First-principles data

formula; symmetry; system; method; remark; surface energy [J/m²]
cubic KSF(111) surface; Fm-3m; -; r2SCAN; -; 0.15
tetragonal Al1 Ba1 Na1 O6 W1(102) surface; P4/nmm; -; r2SCAN; -; 1.01
tetragonal Cd1 O2 Zr2(105) surface; I4/mmm; -; r2SCAN; -; 1.14
rhombohedral Al3 Nb15 Sn2(10-11) surface; R32; -; r2SCAN; -; 2.12
cubic Ba2 Ge1(111) surface; Fm-3m; -; r2SCAN; -; 0.34
TiMo6Mn; R-3m; (01-12) surface; PBEsol; -; 3.21
trigonal Co3 Pd9 Ti4(01-11) surface; P-3m1; -; r2SCAN; -; 2.01
tetragonal As1 Co4 Ge1 Mn2(001) surface; P4/mmm; -; r2SCAN; -; 1.88
orthorhombic Li1 Ni3 O4(021) surface; Cmmm; -; r2SCAN; -; 0.88
cubic Al3 Ni8 Ti5(321) surface; Pm-3m; NM calculation; r2SCAN; -; 2.10
orthorhombic Ge2 K3 Li1 Si2(010) surface; Pnma; -; r2SCAN; -; 0.37
FeNiGe; Cmcm; (100) surface; r2SCAN; -; 1.45
Fe6SeO12; R-3; (21-31) surface; r2SCAN; -; 0.95
trigonal Li3 Na1 S2(0001) surface; P-3m1; -; r2SCAN; -; 0.42
MnPdF4; R-3; (11-23) surface; r2SCAN+U; may be polar; 0.75
rhombohedral tristrontium dinitride(10-17) surface; R-3c; -; r2SCAN; may be polar; 0.82